Simulation summary

triclinic Ag7Cu2 (P-1), (1 0 0) surface, t_film = 4.8 Å
functional: r2SCAN
remark: doubtful: a label or description may not fit the structure that was computed
work function: 4.05 eV

tetragonal NiAgCu2 (I4/mmm), (1 0 0) surface, t_film = 5.6 Å
functional: r2SCAN
remark: doubtful
work function: 4.59 eV

gallium antimonide, (100)-oriented film, ca. 14 Å thick, outermost antimony exchanged for bismuth
functional: vdW-DF3-opt1
work function: 4.37 eV

tetragonal Ru4RhAl5 (P4/mmm), (1 1 0) surface, t_film = 8.4 Å
functional: r²SCAN+SOC
work function: 4.78 eV

Zr3Se4Te2, neutral Va_Se defect (site 2 of 2) in a sheet, 27-site supercell
functional: r2SCAN
work function: 4.78 eV

tetragonal Ta2NbRu2Cu (P4mm), (1 1 0) surface, t_film = 6.4 Å
functional: PBEsol
work function: 4.45 eV

tetragonal NbNi (P4/mmm), (1 1 0) surface, t_film = 9.6 Å
functional: PBEsol
work function: 4.15 eV

rhombohedral Ag2RhCl6 (R-3), atomically thin sheet, 1L
functional: rVV10
work function: 6.90 eV

tetragonal Cu3In (I4/mmm), (1 0 0) surface, t_film = 9.5 Å
functional: HSE06
work function: 4.23 eV

hexagonal ScPdSi (P-6m2), (11-20) surface, t_film = 8.4 Å
functional: PBEsol
work function: 4.20 eV

orthorhombic CrIr2 (Cmcm), (0 0 1) surface, t_film = 6.4 Å
functional: HSE06
work function: 5.30 eV

RhPt2Bi4, (001) film, about 12 Å thick (on the ordered crystal's own axes)
functional: LDA
work function: 4.50 eV